| Compound | Symmetry | Case | Method | Remark | Result | measured |
|---|---|---|---|---|---|---|
| LiNbO3-type zinc metatitanate | R3c, #161 | - | HSE06 | - | computed band-gap energy 4.6 eV | ZnTiO3 (R-3): band gap = 3.1 eV |
| Zn3SSe2 | Cmc21 | - | HSE06 | - | computed direct band gap 2.880 eV | - |
| HgAl2SeTe3 | P1, #1 | - | r2SCAN | - | enthalpy of formation -0.6 eV atom⁻¹ | - |
| Ga2Te2S3 | C2/m | - | HSE06+D3(BJ) | - | average electron effective mass 0.36 m_e | - |
| FrKCl2 | R-3m, #166 | - | PET-MAD-S 1.6 (machine-learned potential) | - | G_H 7.15 GPa; polycrystalline Young's modulus (Hill) 18.47 GPa; elastic stiffness constant C11 23.35 GPa; elastic stiffness constant C12 8.34 GPa; elastic stiffness constant C13 11.44 GPa; elastic stiffness constant C33 24.94 GPa | - |
| Ti4ZnInP2 | P-6m2, #187 | - | SOGGA | - | average DOS within approximately ±0.2 eV of the Fermi level 0.688 states/eV per atom | - |
| V3Mn2Fe | P4/mmm, #123 | - | MACE-MPA-0 (machine-learned potential) | - | bulk elastic modulus 227 GPa | - |
| In2Ga2AlN5 | R3m, #160 | - | r2SCAN | without LO-TO splitting | top zone-centre optical mode 771 1/cm | - |
| AgSn | Pmma, #51 | same cell size and shape as AgAl | PBEsol+D3(BJ) | - | average DOS within approximately ±0.2 eV of the Fermi level 0.317 states/eV per atom; average v_F 10.56 10⁵ m/s | - |
| Sc4ZrCu | P4/mmm, #123 | - | SevenNet-l3i5 (machine-learned potential) | - | G_H 23.02 GPa; polycrystalline Young's modulus (Hill) 62.48 GPa; elastic stiffness constant C11 111.7 GPa; elastic stiffness constant C12 51.35 GPa; elastic stiffness constant C13 62.24 GPa; elastic stiffness constant C33 83.71 GPa | - |
| Ti3TeSe5 | P31m | - | vdW-DF3-opt1 | - | average DOS within approximately ±0.2 eV of the Fermi level 0.363 states/eV per atom | - |
| Au5Ag | Cmmm, #65 | - | r2SCAN | - | maximum distance from Ag to its first-shell neighbors 2.921 Å | - |
| PdPtAgZn | I4/mmm, #139 | - | SevenNet-0 (machine-learned potential) | - | enthalpy of formation -0.3 eV atom⁻¹ | - |
| CaWF6 | Fm-3m, #225 | - | PBEsol | - | bulk elastic modulus 62 GPa | - |
| Au3In4 | Cmmm, #65 | - | LDA (VWN) | - | average DOS within approximately ±0.2 eV of the Fermi level 0.374 states/eV per atom | - |
| RbNa2BN2 | I4/mmm, #139 | - | PBEsol | - | computed direct band gap 2.472 eV | - |
| HfNiSi | P4/nmm, #129 | - | r2SCAN | without LO-TO splitting | top zone-centre optical mode 386 1/cm | - |
| VMn3Sn2C2 | P3m1, #156 | - | PET-OMat-S (machine-learned potential) | - | elastic stiffness constant C44 49.89 GPa; polycrystalline Poisson's ratio ν (Hill average) 0.288; aggregate compressional wave velocity V_P 5.128 km/s; polycrystalline transverse sound velocity 2.796 km/s; Debye temperature derived from elastic moduli 395.7 K | - |
| SrAgBi | P63/mmc | - | PBEsol | - | enthalpy of formation -0.6 eV atom⁻¹ | - |
| Ca2NCl (calcium nitride chloride) | P63/mmc, #194 | - | GW (G0W0 from PBE) | - | computed direct band gap 3.830 eV | - |
| Al2PSb | R3m, #160 | under biaxial strain of +1.2% in the (0001) plane | WC | - | computed direct band gap 0.288 eV | - |
| Ba3OS2 | P-3m1 | - | LDA | - | lowest ω_opt(Γ) (< 0 if imaginary) 56.47 1/cm; mean high-frequency relative permittivity 5.120; zero-frequency electronic refractive index (directional average) 2.263; linear birefringence (e-ray index minus o-ray index) 0.013 | - |
| wurtzite ZnS | P63mc | +1% biaxial strain in the (10-10) plane | M06-2X | - | computed direct band gap 6.021 eV | unstrained ZnS (2H, P63mc): band gap = 3.91 eV (2 K, gap at Gamma) |
| ZnCd5Te6 | R3, #146 | - | r2SCAN | - | atomic volume 34 Å³/atom | - |
| MgCdVO4 | Cm | - | mTASK | - | net magnetic moment μ 0.1 Bohr magnetons per atom | - |
| HfZr4 | Immm | -2% biaxial strain in the (010) plane | WC | - | average DOS within approximately ±0.2 eV of the Fermi level 0.957 states/eV per atom | - |
| Cs4TlCl5 | I4, #79 | +2.4% strain along [100], no Poisson relaxation | LDA | - | computed band-gap energy 4.1 eV | - |
| MgLuAlO4 | Imma | - | HSE06 | - | computed direct band gap 5.042 eV | - |
| TiCoGe | P-62m, #189 | -3.6% strain along [11-20], no Poisson relaxation | PBEsol | - | average DOS within approximately ±0.2 eV of the Fermi level 0.744 states/eV per atom; maximum atom-resolved spin moment 0.000 Bohr magnetons; strain energy 17.19 meV atom⁻¹; applied uniaxial stress (σ > 0 for tension) -12.15 GPa | - |
| MgSb2 | I4122 | - | PBEsol | - | atomic volume 30 Å³/atom | - |
| AgInSe | Cmcm, #63 | - | PBEsol | - | atomic volume 24 Å³/atom | - |
| CaRhNiSi2 | I-4m2, #119 | - | HSE06 | without LO-TO splitting | top zone-centre optical mode 382 1/cm | - |